the hcp Ru(0001) / 3.5 O atoms per nm² / fcc Rh(111) junction, listed from the bottom up, strained by up to 0.3%, close-packed rows parallel by LAK + Landauer transport (remark: the same calculation in r2SCAN missed its lab check on sharp joins of pure metals; an idealized interface; a lower structure may exist) → AR 0.437 fΩ m², average probability that an electron coming from the lower Ru is reflected 39.2 %, ⟨R⟩ for electrons impinging from the top Rh lead 52.5 %, Landauer conductance per unit cross-sectional area 1.050 ×10¹⁵ S/m²
Σ29 (423)[11-2] symmetric tilt grain boundary in fluorite NiSi2 by PBEsol + Landauer transport (remark: the same calculation in r2SCAN missed its lab check on pure metals' clean boundaries) → AR 2.83 fΩ m², mean electron reflectivity 63.0 %, Landauer conductance per unit cross-sectional area 0.2230 ×10¹⁵ S/m²
the Σ41 (910)[001] symmetric tilt grain boundary in fcc Cu by PBEsol + Landauer transport (remark: the same calculation in r2SCAN missed its lab check) → AR 0.0709 fΩ m², mean electron reflectivity 7.36 %, Landauer conductance per unit cross-sectional area 1.038 ×10¹⁵ S/m²
Σ33 (554)[1-10] symmetric tilt grain boundary in bcc W by r2SCAN + Landauer transport (remark: this method missed its lab check; may not be converged) → AR 1.60 fΩ m², mean electron reflectivity 57.5 %, Landauer conductance per unit cross-sectional area 0.3583 ×10¹⁵ S/m²
Σ9 (111)/(-1-15)[1-10] asymmetric tilt grain boundary in bcc Mo by r2SCAN + Landauer transport (remark: this method missed its lab check) → AR 1.08 fΩ m², mean reflection coefficient for electrons arriving from the (111) grain 56.6 %, mean reflection coefficient for electrons arriving from the (-1-15) grain 57.4 %, Landauer conductance per unit cross-sectional area 0.5260 ×10¹⁵ S/m²
the Σ5 (001) twist grain boundary in bcc Nb by r2SCAN + Landauer transport (remark: this method missed its lab check) → AR 0.690 fΩ m², mean electron reflectivity 57.1 %, Landauer conductance per unit cross-sectional area 0.8278 ×10¹⁵ S/m²
the Mo-terminated A15 Mo3Si(001) / 7 atomic planes of N-terminated rock-salt TiN(111) / Mo-terminated A15 Mo3Si(001) junction, listed from the bottom up, matched at 3:10:3 surface cells, strained by up to 3.9%, close-packed rows parallel by PBEsol + Landauer transport (remark: the same calculation in r2SCAN missed its lab check on sharp joins of pure metals; an idealized interface; may not be converged; a lower structure may exist) → AR 3.60 fΩ m², mean electron reflectivity 74.2 %, Landauer conductance per unit cross-sectional area 0.2062 ×10¹⁵ S/m²
two hcp ruthenium(0001) electrodes joined by 12.3 sulfur atoms per square nanometre, bottom-to-top order, close-packed directions parallel by r2SCAN + Landauer transport (remark: this method missed its lab check on sharp joins of pure metals; an idealized interface) → AR 0.864 fΩ m², mean electron reflectivity 59.4 %, Landauer conductance per unit cross-sectional area 0.6883 ×10¹⁵ S/m²
fcc Cu(111)/hcp Ru(0001) interface, lower crystal first, 13:12 ratio of surface cells, max. strain 1.4%, 16° between close-packed directions of adjacent crystals by LAK + Landauer transport (remark: the same calculation in r2SCAN missed its lab check; an idealized interface) → AR 1.04 fΩ m², average probability that an electron coming from the lower Cu is reflected 49.4 %, ⟨R⟩ for electrons impinging from the top Ru lead 67.6 %, Landauer conductance per unit cross-sectional area 0.5627 ×10¹⁵ S/m²
the asymmetric 33.6° grain boundary (-2 -13 5)/(-3 -3 2) (Σ33) in bcc Ta by r2SCAN + Landauer transport (remark: this method missed its lab check; a lower structure may exist; a form of nearly equal energy has another resistance) → AR 1.42 fΩ m², mean reflection coefficient for electrons arriving from the (-2 -13 5) grain 71.4 %, mean reflection coefficient for electrons arriving from the (-3 -3 2) grain 70.9 %, Landauer conductance per unit cross-sectional area 0.4997 ×10¹⁵ S/m²
Σ85 (920)[001] symmetric tilt grain boundary in fcc Rh by LAK + Landauer transport (remark: the same calculation in r2SCAN missed its lab check) → AR 0.357 fΩ m², mean electron reflectivity 46.1 %, Landauer conductance per unit cross-sectional area 1.291 ×10¹⁵ S/m²
the asymmetric 42° grain boundary (0 0 -1)/(0 2 -3) in FeB-type TiSi by r2SCAN + Landauer transport (remark: this method missed its lab check on pure metals' clean boundaries; sensitive to the cell, as the crystal has few channels; may not be converged) → AR 8.18 fΩ m², mean reflection coefficient for electrons arriving from the (0 0 -1) grain 64.9 %, mean reflection coefficient for electrons arriving from the (0 2 -3) grain 66.7 %, Landauer conductance per unit cross-sectional area 0.08038 ×10¹⁵ S/m²